{"compound": "AlH2(CH3) adsorbed on Al3Sc(111) exposing both Al and Sc atoms", "method": "rev-vdW-DF2", "remark": "some starts fell apart, so it may be short-lived", "shortest bond from adsorbate Al to surface Al [Å]": 2.66, "shortest bond from adsorbate Al to surface Sc [Å]": 2.69, "shortest bond from adsorbate H to surface Sc [Å]": 2.05, "shortest bond from adsorbate H to surface Al [Å]": 1.86, "Al-C bond length within the adsorbate [Å]": 1.95, "C-H bond length within the adsorbate [Å]": 1.10}